Calculated properties

We ran transition-state theory on r²SCAN+rVV10 (no better than guessing on published processes) on the initial uptake of Mo(CO)6 after the inhibitor acetic acid (100 Pa; a layer with a one-molecule gap in each cell wherever it stays) on bare W(110) versus amorphous Si3N4 with 4.3 NH2 and 4.3 NH per nm² (precursor pressure at the surface 10 Pa) (remark: this method missed its lab check on sticking probabilities; first steps on ideal surfaces, not a film's selectivity; one patch of a glass that a learned potential made; the slab has a lower form; this approach missed its lab check on selectivity; uptake on W(110) may be too low) and found that its log10 of the uptake rate on W(110) over that on Si3N4 (150 °C) is -15.2, its log10 of the uptake rate on W(110) over that on Si3N4 (250 °C) is -12.9 and its log10 of the uptake rate on W(110) over that on Si3N4 (350 °C) is -11.2.